Computed values

| Compound | Space group | System | Theory | Remark | Surface formation energy [J/m^2] |
|---|---|---|---|---|---|
| Sc4S (10-11) | R-3m | film thickness 11.7 Å | r²SCAN-L | doubtful: it includes the strain energy of another functional's geometry | 1.14 |